Relaxed structures from a DFT study of atomic H adsorbed on Ir(111) precovered with 2.5 (Cp) per nm²

They can include metastable forms and reference structures, such as a clean host or a free molecule. Learned potentials proposed many of the starting structures, and made any amorphous part.

A slab (C20H20Ir150), relaxed in rev-vdW-DF2 with the first 100 atoms held:
190
Lattice="13.643 0 0 -6.8215 11.8152 0 0 0 30" pbc="T T F"
Ir 1.364 0.788 6
Ir 4.093 0.788 6
Ir 6.821 0.788 6
Ir 9.55 0.788 6
Ir 12.279 0.788 6
Ir 0 3.151 6
Ir 2.729 3.151 6
Ir 5.457 3.151 6
Ir 8.186 3.151 6
Ir 10.914 3.151 6
Ir -1.364 5.514 6
Ir 1.364 5.514 6
Ir 4.093 5.514 6
Ir 6.822 5.514 6
Ir 9.55 5.514 6
Ir -2.729 7.877 6
Ir 0 7.877 6
Ir 2.729 7.877 6
Ir 5.457 7.877 6
Ir 8.186 7.877 6
Ir -4.093 10.24 6
Ir -1.364 10.24 6
Ir 1.364 10.24 6
Ir 4.093 10.24 6
Ir 6.822 10.24 6
Ir 0 0 8.228
Ir 2.729 0 8.228
Ir 5.457 0 8.228
Ir 8.186 0 8.228
Ir 10.914 0 8.228
Ir -1.364 2.363 8.228
Ir 1.364 2.363 8.228
Ir 4.093 2.363 8.228
Ir 6.822 2.363 8.228
Ir 9.55 2.363 8.228
Ir -2.729 4.726 8.228
Ir 0 4.726 8.228
Ir 2.729 4.726 8.228
Ir 5.457 4.726 8.228
Ir 8.186 4.726 8.228
Ir -4.093 7.089 8.228
Ir -1.364 7.089 8.228
Ir 1.364 7.089 8.228
Ir 4.093 7.089 8.228
Ir 6.821 7.089 8.228
Ir -5.457 9.452 8.228
Ir -2.729 9.452 8.228
Ir 0 9.452 8.228
Ir 2.729 9.452 8.228
Ir 5.457 9.452 8.228
Ir 0 1.575 10.456
Ir 2.729 1.575 10.456
Ir 5.457 1.575 10.456
Ir 8.186 1.575 10.456
Ir 10.914 1.575 10.456
Ir -1.364 3.938 10.456
Ir 1.364 3.938 10.456
Ir 4.093 3.938 10.456
Ir 6.822 3.938 10.456
Ir 9.55 3.938 10.456
Ir -2.729 6.301 10.456
Ir 0 6.301 10.456
Ir 2.729 6.301 10.456
Ir 5.457 6.301 10.456
Ir 8.186 6.301 10.456
Ir -4.093 8.665 10.456
Ir -1.364 8.665 10.456
Ir 1.364 8.665 10.456
Ir 4.093 8.665 10.456
Ir 6.821 8.665 10.456
Ir -5.457 11.027 10.456
Ir -2.729 11.027 10.456
Ir 0 11.027 10.456
Ir 2.729 11.027 10.456
Ir 5.457 11.027 10.456
Ir 1.364 0.788 12.684
Ir 4.093 0.788 12.684
Ir 6.821 0.788 12.684
Ir 9.55 0.788 12.684
Ir 12.279 0.788 12.684
Ir 0 3.151 12.684
Ir 2.729 3.151 12.684
Ir 5.457 3.151 12.684
Ir 8.186 3.151 12.684
Ir 10.914 3.151 12.684
Ir -1.364 5.514 12.684
Ir 1.364 5.514 12.684
Ir 4.093 5.514 12.684
Ir 6.822 5.514 12.684
Ir 9.55 5.514 12.684
Ir -2.729 7.877 12.684
Ir 0 7.877 12.684
Ir 2.729 7.877 12.684
Ir 5.457 7.877 12.684
Ir 8.186 7.877 12.684
Ir -4.093 10.24 12.684
Ir -1.364 10.24 12.684
Ir 1.364 10.24 12.684
Ir 4.093 10.24 12.684
Ir 6.822 10.24 12.684
Ir 5.457 0.003 14.912
Ir -1.36 2.364 14.911
Ir 1.363 2.353 14.893
Ir 6.806 2.356 14.9
Ir 9.544 2.375 14.915
Ir -0.006 4.721 14.891
Ir 2.738 4.73 14.915
Ir 5.444 4.727 14.908
Ir 8.198 4.713 14.906
Ir 10.909 4.728 14.905
Ir -4.081 7.085 14.904
Ir -1.382 7.087 14.907
Ir 1.379 7.075 14.919
Ir 4.094 7.073 14.903
Ir 6.821 7.09 14.899
Ir -5.456 9.473 14.903
Ir -2.729 9.46 14.895
Ir -0.001 9.465 14.906
Ir 2.728 9.45 14.875
Ir 5.46 9.469 14.901
Ir -6.821 11.813 14.909
Ir -4.093 11.805 14.925
Ir 1.349 11.81 14.9
Ir 4.106 11.808 14.911
Ir 4.11 2.376 14.955
Ir 2.714 1.587 17.035
Ir 8.194 1.577 17.045
Ir 10.878 1.554 17.033
Ir 1.323 3.925 17.048
Ir 6.83 3.935 17.049
Ir 0.002 6.316 17.041
Ir 8.154 6.318 17.038
Ir 6.823 8.634 17.038
Ir -0.001 1.592 17.141
Ir -1.352 3.942 17.139
Ir 5.474 6.317 17.131
Ir -1.367 8.645 17.051
Ir -4.091 8.667 17.06
Ir 1.373 8.669 17.062
Ir 4.072 8.69 17.05
Ir -2.733 11 17.139
Ir 2.724 11.001 17.06
Ir 5.46 1.575 17.28
Ir 4.072 3.928 17.274
Ir 9.524 3.917 17.277
Ir -2.732 6.331 17.277
Ir 2.685 6.341 17.276
Ir -5.451 11.012 17.277
Ir 0.026 10.985 17.275
Ir 5.413 11.02 17.28
C -0.026 1.008 19.189
C -1.858 4.227 19.188
C 4.963 6.035 19.183
C -2.215 11.284 19.192
C 1.16 0.099 19.269
C 12.433 0.094 19.271
C 4.836 0.95 19.273
C 6.25 1.219 19.311
C 10.405 3.651 19.269
C 3.331 4.282 19.307
C 4.741 4.559 19.267
C 9.436 4.715 19.309
C 2.61 5.585 19.311
C -2.058 5.708 19.272
C -3.464 6.008 19.31
C 3.595 6.63 19.266
C 6.056 10.541 19.313
C 7.546 10.543 19.312
C -0.846 10.687 19.268
C 0.143 11.729 19.312
H 2.106 0.444 19.686
H 11.479 0.428 19.682
H 4.093 1.616 19.712
H 10.224 2.657 19.682
H 5.5 3.897 19.687
H -1.287 6.366 19.677
H 3.426 7.637 19.652
H -0.682 9.679 19.655
H 1.138 11.619 19.746
H -0.021 1.888 19.846
H 6.701 2.105 19.759
H 2.885 3.396 19.763
H -1.089 3.791 19.84
H 8.446 4.63 19.759
H 1.623 5.691 19.764
H 5.745 6.469 19.819
H -3.889 6.91 19.752
H -5.525 9.727 19.756
H 5.486 9.724 19.758
H -2.979 10.849 19.85

A slab (C20H20Ir150), relaxed in rev-vdW-DF2 with the first 100 atoms held:
190
Lattice="13.643 0 0 -6.8215 11.8152 0 0 0 30" pbc="T T F"
Ir 1.364 0.788 6
Ir 4.093 0.788 6
Ir 6.821 0.788 6
Ir 9.55 0.788 6
Ir 12.279 0.788 6
Ir 0 3.151 6
Ir 2.729 3.151 6
Ir 5.457 3.151 6
Ir 8.186 3.151 6
Ir 10.914 3.151 6
Ir -1.364 5.514 6
Ir 1.364 5.514 6
Ir 4.093 5.514 6
Ir 6.822 5.514 6
Ir 9.55 5.514 6
Ir -2.729 7.877 6
Ir 0 7.877 6
Ir 2.729 7.877 6
Ir 5.457 7.877 6
Ir 8.186 7.877 6
Ir -4.093 10.24 6
Ir -1.364 10.24 6
Ir 1.364 10.24 6
Ir 4.093 10.24 6
Ir 6.822 10.24 6
Ir 0 0 8.228
Ir 2.729 0 8.228
Ir 5.457 0 8.228
Ir 8.186 0 8.228
Ir 10.914 0 8.228
Ir -1.364 2.363 8.228
Ir 1.364 2.363 8.228
Ir 4.093 2.363 8.228
Ir 6.822 2.363 8.228
Ir 9.55 2.363 8.228
Ir -2.729 4.726 8.228
Ir 0 4.726 8.228
Ir 2.729 4.726 8.228
Ir 5.457 4.726 8.228
Ir 8.186 4.726 8.228
Ir -4.093 7.089 8.228
Ir -1.364 7.089 8.228
Ir 1.364 7.089 8.228
Ir 4.093 7.089 8.228
Ir 6.821 7.089 8.228
Ir -5.457 9.452 8.228
Ir -2.729 9.452 8.228
Ir 0 9.452 8.228
Ir 2.729 9.452 8.228
Ir 5.457 9.452 8.228
Ir 0 1.575 10.456
Ir 2.729 1.575 10.456
Ir 5.457 1.575 10.456
Ir 8.186 1.575 10.456
Ir 10.914 1.575 10.456
Ir -1.364 3.938 10.456
Ir 1.364 3.938 10.456
Ir 4.093 3.938 10.456
Ir 6.822 3.938 10.456
Ir 9.55 3.938 10.456
Ir -2.729 6.301 10.456
Ir 0 6.301 10.456
Ir 2.729 6.301 10.456
Ir 5.457 6.301 10.456
Ir 8.186 6.301 10.456
Ir -4.093 8.665 10.456
Ir -1.364 8.665 10.456
Ir 1.364 8.665 10.456
Ir 4.093 8.665 10.456
Ir 6.821 8.665 10.456
Ir -5.457 11.027 10.456
Ir -2.729 11.027 10.456
Ir 0 11.027 10.456
Ir 2.729 11.027 10.456
Ir 5.457 11.027 10.456
Ir 1.364 0.788 12.684
Ir 4.093 0.788 12.684
Ir 6.821 0.788 12.684
Ir 9.55 0.788 12.684
Ir 12.279 0.788 12.684
Ir 0 3.151 12.684
Ir 2.729 3.151 12.684
Ir 5.457 3.151 12.684
Ir 8.186 3.151 12.684
Ir 10.914 3.151 12.684
Ir -1.364 5.514 12.684
Ir 1.364 5.514 12.684
Ir 4.093 5.514 12.684
Ir 6.822 5.514 12.684
Ir 9.55 5.514 12.684
Ir -2.729 7.877 12.684
Ir 0 7.877 12.684
Ir 2.729 7.877 12.684
Ir 5.457 7.877 12.684
Ir 8.186 7.877 12.684
Ir -4.093 10.24 12.684
Ir -1.364 10.24 12.684
Ir 1.364 10.24 12.684
Ir 4.093 10.24 12.684
Ir 6.822 10.24 12.684
Ir 0.002 0.019 14.899
Ir 2.727 0.022 14.901
Ir 8.186 0.021 14.916
Ir 10.916 -0.001 14.876
Ir -1.352 2.358 14.913
Ir 1.364 2.366 14.908
Ir 4.081 2.362 14.906
Ir 6.833 2.372 14.915
Ir 9.538 2.374 14.906
Ir -2.731 4.737 14.921
Ir 0.005 4.731 14.913
Ir 2.726 4.731 14.911
Ir 8.187 4.715 14.912
Ir -4.076 7.073 14.906
Ir -1.367 7.087 14.909
Ir 1.365 7.079 14.912
Ir 4.092 7.087 14.912
Ir 6.806 7.072 14.898
Ir -2.712 9.44 14.899
Ir -0.012 9.44 14.905
Ir 2.737 9.443 14.906
Ir 5.441 9.439 14.898
Ir 8.182 9.453 14.899
Ir -1.364 11.813 14.878
Ir 5.475 4.736 14.951
Ir 5.431 1.53 17.049
Ir -1.389 3.917 17.033
Ir 4.097 3.92 17.034
Ir 8.182 6.327 17.047
Ir -4.127 8.682 17.04
Ir 1.359 8.7 17.032
Ir 6.848 8.684 17.042
Ir -5.459 10.991 17.039
Ir 10.925 1.538 17.053
Ir 1.361 3.945 17.138
Ir 9.552 3.926 17.124
Ir 0.007 6.305 17.127
Ir 2.718 6.303 17.134
Ir -2.719 11.032 17.058
Ir -0.013 11.025 17.062
Ir 2.738 11.034 17.061
Ir 5.44 11.035 17.061
Ir 8.188 1.517 17.282
Ir -0.036 1.562 17.277
Ir 2.75 1.558 17.282
Ir 6.798 3.929 17.271
Ir -2.749 6.29 17.269
Ir 5.465 6.308 17.279
Ir -1.365 8.704 17.278
Ir 4.071 8.714 17.269
C 1.351 3.364 19.187
C 9.062 3.631 19.181
C -0.478 6.606 19.179
C 3.213 6.613 19.185
C 0.612 1.08 19.308
C 2.102 1.083 19.31
C 7.488 1.826 19.313
C 8.887 2.15 19.269
C 0.167 2.448 19.27
C 2.538 2.454 19.272
C 6.727 3.106 19.305
C 7.675 4.184 19.264
C -1.85 6.018 19.255
C 4.607 6.07 19.27
C -2.833 7.069 19.305
C 5.55 7.157 19.306
C -0.693 8.085 19.27
C 3.382 8.098 19.262
C -2.103 8.369 19.31
C 4.781 8.431 19.305
H 0.043 0.26 19.747
H 9.672 1.499 19.658
H -0.785 2.781 19.686
H 3.484 2.795 19.696
H -2.008 5.017 19.659
H 4.801 5.09 19.706
H 7.486 5.173 19.684
H 2.599 8.747 19.66
H 0.065 8.752 19.684
H 5.185 9.344 19.744
H 2.674 0.268 19.754
H 7.078 0.919 19.759
H 5.741 3.171 19.766
H 9.817 4.085 19.835
H 1.348 4.241 19.848
H 0.288 6.172 19.834
H 2.463 6.161 19.846
H -3.82 6.971 19.76
H 6.544 7.106 19.755
H -2.537 9.267 19.753

A slab (C20H20Ir150), relaxed in rev-vdW-DF2 with the first 100 atoms held:
190
Lattice="13.643 0 0 -6.8215 11.8152 0 0 0 30" pbc="T T F"
Ir 1.364 0.788 6
Ir 4.093 0.788 6
Ir 6.821 0.788 6
Ir 9.55 0.788 6
Ir 12.279 0.788 6
Ir 0 3.151 6
Ir 2.729 3.151 6
Ir 5.457 3.151 6
Ir 8.186 3.151 6
Ir 10.914 3.151 6
Ir -1.364 5.514 6
Ir 1.364 5.514 6
Ir 4.093 5.514 6
Ir 6.822 5.514 6
Ir 9.55 5.514 6
Ir -2.729 7.877 6
Ir 0 7.877 6
Ir 2.729 7.877 6
Ir 5.457 7.877 6
Ir 8.186 7.877 6
Ir -4.093 10.24 6
Ir -1.364 10.24 6
Ir 1.364 10.24 6
Ir 4.093 10.24 6
Ir 6.822 10.24 6
Ir 0 0 8.228
Ir 2.729 0 8.228
Ir 5.457 0 8.228
Ir 8.186 0 8.228
Ir 10.914 0 8.228
Ir -1.364 2.363 8.228
Ir 1.364 2.363 8.228
Ir 4.093 2.363 8.228
Ir 6.822 2.363 8.228
Ir 9.55 2.363 8.228
Ir -2.729 4.726 8.228
Ir 0 4.726 8.228
Ir 2.729 4.726 8.228
Ir 5.457 4.726 8.228
Ir 8.186 4.726 8.228
Ir -4.093 7.089 8.228
Ir -1.364 7.089 8.228
Ir 1.364 7.089 8.228
Ir 4.093 7.089 8.228
Ir 6.821 7.089 8.228
Ir -5.457 9.452 8.228
Ir -2.729 9.452 8.228
Ir 0 9.452 8.228
Ir 2.729 9.452 8.228
Ir 5.457 9.452 8.228
Ir 0 1.575 10.456
Ir 2.729 1.575 10.456
Ir 5.457 1.575 10.456
Ir 8.186 1.575 10.456
Ir 10.914 1.575 10.456
Ir -1.364 3.938 10.456
Ir 1.364 3.938 10.456
Ir 4.093 3.938 10.456
Ir 6.822 3.938 10.456
Ir 9.55 3.938 10.456
Ir -2.729 6.301 10.456
Ir 0 6.301 10.456
Ir 2.729 6.301 10.456
Ir 5.457 6.301 10.456
Ir 8.186 6.301 10.456
Ir -4.093 8.665 10.456
Ir -1.364 8.665 10.456
Ir 1.364 8.665 10.456
Ir 4.093 8.665 10.456
Ir 6.821 8.665 10.456
Ir -5.457 11.027 10.456
Ir -2.729 11.027 10.456
Ir 0 11.027 10.456
Ir 2.729 11.027 10.456
Ir 5.457 11.027 10.456
Ir 1.364 0.788 12.684
Ir 4.093 0.788 12.684
Ir 6.821 0.788 12.684
Ir 9.55 0.788 12.684
Ir 12.279 0.788 12.684
Ir 0 3.151 12.684
Ir 2.729 3.151 12.684
Ir 5.457 3.151 12.684
Ir 8.186 3.151 12.684
Ir 10.914 3.151 12.684
Ir -1.364 5.514 12.684
Ir 1.364 5.514 12.684
Ir 4.093 5.514 12.684
Ir 6.822 5.514 12.684
Ir 9.55 5.514 12.684
Ir -2.729 7.877 12.684
Ir 0 7.877 12.684
Ir 2.729 7.877 12.684
Ir 5.457 7.877 12.684
Ir 8.186 7.877 12.684
Ir -4.093 10.24 12.684
Ir -1.364 10.24 12.684
Ir 1.364 10.24 12.684
Ir 4.093 10.24 12.684
Ir 6.822 10.24 12.684
Ir 5.458 0.003 14.913
Ir -1.352 2.371 14.923
Ir 1.363 2.355 14.894
Ir 6.804 2.355 14.9
Ir 9.553 2.367 14.899
Ir -2.724 4.728 14.906
Ir -0.013 4.715 14.899
Ir 2.737 4.731 14.916
Ir 5.444 4.726 14.908
Ir 8.19 4.721 14.897
Ir -4.077 7.088 14.912
Ir -1.377 7.084 14.899
Ir 1.378 7.075 14.921
Ir 4.096 7.074 14.903
Ir 6.821 7.091 14.897
Ir -5.455 9.472 14.902
Ir -2.728 9.459 14.894
Ir 0 9.466 14.906
Ir 2.731 9.452 14.873
Ir 5.462 9.469 14.903
Ir -6.819 11.812 14.909
Ir -4.092 11.805 14.924
Ir 1.349 11.812 14.899
Ir 4.106 11.808 14.911
Ir 4.11 2.376 14.954
Ir 2.717 1.587 17.036
Ir 8.205 1.585 17.042
Ir 10.878 1.554 17.033
Ir 1.331 3.92 17.047
Ir 0.004 6.318 17.034
Ir 8.156 6.316 17.045
Ir -1.368 8.647 17.046
Ir 6.822 8.635 17.038
Ir 0.007 1.583 17.142
Ir 6.842 3.941 17.051
Ir 9.515 3.927 17.143
Ir 5.478 6.316 17.129
Ir -4.089 8.666 17.063
Ir 1.372 8.669 17.062
Ir 4.071 8.691 17.05
Ir -2.729 11 17.14
Ir 2.727 11.005 17.061
Ir 5.465 1.577 17.277
Ir -1.366 3.931 17.274
Ir 4.071 3.928 17.274
Ir -2.749 6.334 17.278
Ir 2.689 6.343 17.274
Ir -5.446 11.011 17.278
Ir 0.03 10.988 17.273
Ir 5.416 11.015 17.283
C -0.018 0.994 19.192
C 10.005 4.245 19.188
C 4.972 6.035 19.18
C -2.207 11.285 19.191
C 1.17 0.089 19.27
C 12.442 0.075 19.274
C 4.84 0.951 19.271
C 6.253 1.224 19.307
C 11.378 3.659 19.263
C 3.332 4.29 19.308
C 4.744 4.559 19.266
C -1.286 4.712 19.314
C 2.618 5.598 19.309
C 10.217 5.725 19.269
C -2.017 6.011 19.317
C 3.609 6.637 19.261
C 6.071 10.524 19.313
C 7.561 10.532 19.311
C -0.837 10.691 19.267
C 0.15 11.736 19.309
H 3.445 7.645 19.646
H 2.115 0.436 19.686
H 11.485 0.397 19.688
H 4.095 1.617 19.709
H 11.541 2.664 19.674
H 5.501 3.897 19.685
H 9.45 6.389 19.672
H -0.669 9.685 19.657
H 1.145 11.63 19.741
H 6.704 2.112 19.752
H 2.883 3.407 19.767
H 9.235 3.808 19.838
H -0.302 4.606 19.772
H 1.638 5.719 19.773
H 5.759 6.464 19.814
H -1.585 6.91 19.758
H -5.506 9.716 19.75
H 5.504 9.704 19.757
H -2.97 10.848 19.85
H -0.01 1.873 19.852

A slab (C20H20Ir150), relaxed in rev-vdW-DF2 with the first 100 atoms held:
190
Lattice="13.643 0 0 -6.8215 11.8152 0 0 0 30" pbc="T T F"
Ir 1.364 0.788 6
Ir 4.093 0.788 6
Ir 6.821 0.788 6
Ir 9.55 0.788 6
Ir 12.279 0.788 6
Ir 0 3.151 6
Ir 2.729 3.151 6
Ir 5.457 3.151 6
Ir 8.186 3.151 6
Ir 10.914 3.151 6
Ir -1.364 5.514 6
Ir 1.364 5.514 6
Ir 4.093 5.514 6
Ir 6.822 5.514 6
Ir 9.55 5.514 6
Ir -2.729 7.877 6
Ir 0 7.877 6
Ir 2.729 7.877 6
Ir 5.457 7.877 6
Ir 8.186 7.877 6
Ir -4.093 10.24 6
Ir -1.364 10.24 6
Ir 1.364 10.24 6
Ir 4.093 10.24 6
Ir 6.822 10.24 6
Ir 0 0 8.228
Ir 2.729 0 8.228
Ir 5.457 0 8.228
Ir 8.186 0 8.228
Ir 10.914 0 8.228
Ir -1.364 2.363 8.228
Ir 1.364 2.363 8.228
Ir 4.093 2.363 8.228
Ir 6.822 2.363 8.228
Ir 9.55 2.363 8.228
Ir -2.729 4.726 8.228
Ir 0 4.726 8.228
Ir 2.729 4.726 8.228
Ir 5.457 4.726 8.228
Ir 8.186 4.726 8.228
Ir -4.093 7.089 8.228
Ir -1.364 7.089 8.228
Ir 1.364 7.089 8.228
Ir 4.093 7.089 8.228
Ir 6.821 7.089 8.228
Ir -5.457 9.452 8.228
Ir -2.729 9.452 8.228
Ir 0 9.452 8.228
Ir 2.729 9.452 8.228
Ir 5.457 9.452 8.228
Ir 0 1.575 10.456
Ir 2.729 1.575 10.456
Ir 5.457 1.575 10.456
Ir 8.186 1.575 10.456
Ir 10.914 1.575 10.456
Ir -1.364 3.938 10.456
Ir 1.364 3.938 10.456
Ir 4.093 3.938 10.456
Ir 6.822 3.938 10.456
Ir 9.55 3.938 10.456
Ir -2.729 6.301 10.456
Ir 0 6.301 10.456
Ir 2.729 6.301 10.456
Ir 5.457 6.301 10.456
Ir 8.186 6.301 10.456
Ir -4.093 8.665 10.456
Ir -1.364 8.665 10.456
Ir 1.364 8.665 10.456
Ir 4.093 8.665 10.456
Ir 6.821 8.665 10.456
Ir -5.457 11.027 10.456
Ir -2.729 11.027 10.456
Ir 0 11.027 10.456
Ir 2.729 11.027 10.456
Ir 5.457 11.027 10.456
Ir 1.364 0.788 12.684
Ir 4.093 0.788 12.684
Ir 6.821 0.788 12.684
Ir 9.55 0.788 12.684
Ir 12.279 0.788 12.684
Ir 0 3.151 12.684
Ir 2.729 3.151 12.684
Ir 5.457 3.151 12.684
Ir 8.186 3.151 12.684
Ir 10.914 3.151 12.684
Ir -1.364 5.514 12.684
Ir 1.364 5.514 12.684
Ir 4.093 5.514 12.684
Ir 6.822 5.514 12.684
Ir 9.55 5.514 12.684
Ir -2.729 7.877 12.684
Ir 0 7.877 12.684
Ir 2.729 7.877 12.684
Ir 5.457 7.877 12.684
Ir 8.186 7.877 12.684
Ir -4.093 10.24 12.684
Ir -1.364 10.24 12.684
Ir 1.364 10.24 12.684
Ir 4.093 10.24 12.684
Ir 6.822 10.24 12.684
Ir -0.003 0.003 14.913
Ir 8.185 0.004 14.908
Ir -1.355 2.376 14.929
Ir 1.355 2.369 14.916
Ir 4.097 2.378 14.913
Ir 6.844 2.352 14.902
Ir 9.548 2.363 14.922
Ir -2.722 4.726 14.91
Ir -0.009 4.71 14.926
Ir 2.728 4.726 14.911
Ir 5.443 4.715 14.896
Ir 8.199 4.716 14.891
Ir -4.075 7.085 14.903
Ir -1.372 7.073 14.904
Ir 1.375 7.082 14.918
Ir 4.075 7.082 14.902
Ir 6.817 7.092 14.897
Ir -5.461 9.475 14.899
Ir -2.725 9.45 14.876
Ir -0.001 9.465 14.909
Ir 2.733 9.462 14.894
Ir 5.455 9.478 14.903
Ir -4.108 11.81 14.908
Ir -1.349 11.809 14.902
Ir 4.093 11.809 14.928
Ir 2.769 1.555 17.035
Ir 5.448 1.578 17.036
Ir 10.916 1.578 17.029
Ir 6.831 3.951 17.048
Ir 0.001 6.333 17.036
Ir 5.492 6.321 17.041
Ir 8.151 6.323 17.041
Ir 6.819 8.632 17.041
Ir 0.007 1.577 17.136
Ir 1.379 3.926 17.137
Ir 9.518 3.952 17.128
Ir 1.364 8.648 17.051
Ir -4.08 8.678 17.056
Ir -1.388 8.675 17.065
Ir 4.082 8.669 17.062
Ir -2.731 11.002 17.059
Ir 2.723 11.001 17.139
Ir 8.175 1.59 17.279
Ir -1.361 3.946 17.3
Ir 4.133 3.92 17.263
Ir -2.754 6.349 17.267
Ir 2.721 6.333 17.279
Ir -5.417 11.015 17.282
Ir -0.036 10.995 17.278
Ir 5.443 11.009 17.276
C 0.02 0.994 19.189
C 1.935 4.182 19.187
C 9.965 4.262 19.181
C 2.207 11.29 19.19
C 1.209 0.088 19.274
C 12.482 0.075 19.268
C 8.828 0.957 19.268
C 7.42 1.257 19.308
C 3.331 3.649 19.263
C 11.351 3.706 19.278
C 4.266 4.742 19.291
C -1.343 4.785 19.325
C 2.09 5.671 19.276
C 10.144 5.745 19.256
C 3.488 6.012 19.303
C -2.099 6.065 19.316
C -6.046 10.531 19.312
C 6.107 10.523 19.308
C 0.827 10.717 19.273
C -0.142 11.78 19.312
H 9.354 6.397 19.632
H 2.162 0.429 19.681
H 11.534 0.403 19.695
H 9.585 1.612 19.7
H 3.543 2.664 19.683
H 11.546 2.725 19.713
H 5.27 4.686 19.714
H 1.31 6.31 19.694
H 3.89 6.924 19.746
H -5.47 9.715 19.749
H 0.648 9.717 19.671
H -1.137 11.688 19.749
H 6.997 2.158 19.757
H 9.188 3.826 19.823
H -0.375 4.715 19.813
H -1.695 6.976 19.761
H 5.541 9.703 19.751
H 2.966 10.842 19.844
H 0.018 1.871 19.85
H 1.209 3.702 19.856
